NiAs-type titanium monoselenide, point defect Y_Ti, site fraction 1/18
functional: GAM
average DOS within approximately ±0.4 eV of the Fermi level: 0.586 states/eV per atom